## ScIn2S4 (Cmmm)
r2SCAN results
London penetration depth without defects in r2SCAN, with any correction for spin-orbit coupling: 60 nm
coherence length without defects in r2SCAN, with any correction for spin-orbit coupling: 7775 nm
product of λ and the phonons' mean square energy in r2SCAN, with any correction for spin-orbit coupling: 193 meV²
logarithmic mean energy of the phonons that couple in r2SCAN, with any correction for spin-orbit coupling: 20.7 meV